Simulation summary

When Hf0.5Zr0.5O2:Sc (Pca2₁, 6.25% cation-site substitution, 1.56% of O sites vacant for charge balance) (Hf15Zr15Sc2O63 SQS supercell, one configuration, matched to the polar phase's (111) plane at -1% biaxial strain, own lowest-energy orientation) is calculated with r2SCAN+rVV10, the volume per cation site is 33.14 Å^3 and the average in-plane normal stress, (σ1 + σ2)/2, tension positive is -3.8 GPa.
When an In atom (neighbours O at 2.11, 2.13, 2.13, 2.28, 2.32 and 2.38 Å; nearest metal Ga at 3.06 Å; 5.18 Å from the defect) at an O vacancy (charge +1; the missing O was bonded to 1 In, 1 Ga and 1 Zn; nearest metals Ga at 1.8 Å, Zn at 1.9 Å, In at 2.4 Å, Zn at 3.3 Å and Zn at 3.4 Å) in amorphous In-Ga-Zn oxide (In:Ga:Zn = 2:1:2) is calculated with r2SCAN (remark: not checked against measurements; a learned potential made the glass; this method's Ga and In couplings were 30 to 70% too small in two measured radicals; the isotropic part lacks core polarization; this form is never the stable one in HSE06), the ¹¹⁵In isotropic hyperfine coupling constant is 37.1 MHz, the smallest-magnitude eigenvalue of the In-115 hyperfine matrix is 36.1 MHz, the intermediate-magnitude principal value of the ¹¹⁵In hyperfine tensor is 36.3 MHz and the ¹¹⁵In hyperfine coupling tensor principal component (largest in magnitude) is 38.9 MHz.
When the reaction BH3(g) → BH2* + H* (dissociative adsorption; BH2 goes to the Ge atom and H to the Si atom) at the two atoms of one dimer (bare Ge and bare Si) on adsorbate-free Ge(001)-(2×1) (surface cell area 2.56 nm²) is calculated with r2SCAN+rVV10 (remark: other bonds change too), the length of the newly formed B-Ge bond in the product is 1.99 Å and the length of the newly formed H-Si bond in the product is 1.50 Å.
We ran harmonic transition-state theory on RPBE//rev-vdW-DF2 on the reaction Ta(CH3)2* + H* → Ta(CH3)* + CH4* on Si-terminated TaSi2(10-12) and found that its log10(kf/s⁻¹) at 200 °C, per site at unit coverages is 5.8, its log10(kf/s⁻¹) at 300 °C, per site at unit coverages is 7.1, its log10(kf/s⁻¹) at 400 °C, per site at unit coverages is 8.0 and its log10 of the reverse rate constant in s⁻¹ at 300 °C, per site at unit coverages is -1.9.
We ran harmonic transition-state theory on rev-vdW-DF2 on the reaction BH3* → BH2* + H* on Ru(0001) precovered with 5.9 Cl per nm² (1.02 nm² cell) (remark: this method missed its lab check on clean surfaces' barriers) and found that its log10(k1/s⁻¹), forward step, T = 200 °C is 12.0, its log10(k1/s⁻¹), forward step, T = 300 °C is 12.3, its log10(k1/s⁻¹), forward step, T = 400 °C is 12.5 and its log10 of the reverse rate constant in s⁻¹ at 300 °C, per site at unit coverages is 9.4.
When a Ga atom (bonded to 4 O at 1.81 to 1.94 Å) in amorphous indium gallium zinc oxide with an atomic ratio of In:Ga:Zn = 1:3:2 (pristine structure from quench run 3) is calculated with LAK on r2SCAN geometries (remark: such values missed their lab check; a learned potential made the glass), the gallium-71 quadrupolar coupling C_Q is -17.8 MHz.
We ran B2GP-PLYP-D3(BJ)//ωB97X-D3(BJ) on the gas-phase ion-pair formation e⁻ + BMe2Et → BMe2⁺ + C2H5⁻ + e⁻ (remark: not checked against measurements) and found that its thermodynamic energy threshold E_thr at 0 K is 10.49 eV.
When an O atom (bonded to 2 In and 2 Ga at 1.90 to 2.23 Å) in amorphous In-Ga mixed oxide with a molar In-to-Ga ratio of 1:2 (pristine structure from quench run 1) is calculated with r2SCAN (remark: such values missed their lab check; a learned potential made the glass), the nuclear quadrupole coupling constant C_Q of ¹⁷O is -2.90 MHz and the ηQ is 0.79.
We ran transition-state theory on optB88-vdW//r2SCAN+rVV10 on the reaction Ru(dmbd)(CO)3 → RuC9H10O3(NH2)* (in which the surface's Si-N bond parts, with what it took from the surface in brackets; Ru(dmbd)(CO)3 = tricarbonyl(2,3-dimethylbutadiene)ruthenium) on a-Si3N4 surface bearing 4.3 NH2 groups and 4.3 NH groups per nm² (1.16 nm² periodic slab, gas held at 10 Pa) (remark: r2SCAN+rVV10 missed its lab check on sticking probabilities; its edge-sharing tetrahedra may be unusually reactive; one patch of a glass that a learned potential made; the product can fall back, so it assumes a further step that takes 1 s; the slab has a lower form; with estimated vibrations) and found that its log₁₀ of the net reaction rate per surface site (s⁻¹) at 150 °C, side reactions ignored is -14.3, its log₁₀ of the net reaction rate per surface site (s⁻¹) at 250 °C, side reactions ignored is -12.2, its log₁₀ of the net reaction rate per surface site (s⁻¹) at 350 °C, side reactions ignored is -11.5 and its log₁₀ of the net reaction rate per surface site (s⁻¹) at 450 °C, side reactions ignored is -12.1.
We ran rev-vdW-DF2 on cyclo[C(CH2CH3)(SiH3)CHCHCHCH] on Ni-terminated δ-Ni2Si(100) (axes b < a < c) and found that its ΔE_ZPE upon adsorption is -0.02 eV, its net Bader charge of the adsorbate is -0.13 e, its ΔΦ upon adsorption (1 adsorbate per 1.05 nm²) is -0.78 eV and its largest harmonic frequency of the adsorbed species is 3105 cm⁻¹.
We ran r2SCAN on V_O in a-Ga-Zn-O (Ga:Zn = 5:1) (site average) (remark: a learned potential made the glass; not checked against measurements) and found that its minimum single-hop barrier for vacancy migration, q = +2 is 0.72 eV.
When the gas-phase reaction PF3 + H2O → PF2(OH) + HF is calculated with transition-state theory on r2SCAN-D4//PBE0-D3(BJ) (remark: not checked against measurements; the barrier from the reactants' complex may be much higher), the decadic logarithm of the rate per molecule (s⁻¹) at T = 200 °C with 100 Pa of the co-reactant is -11.0, the decadic logarithm of the rate per molecule (s⁻¹) at T = 300 °C with 100 Pa of the co-reactant is -8.6 and the decadic logarithm of the rate per molecule (s⁻¹) at T = 400 °C with 100 Pa of the co-reactant is -6.9.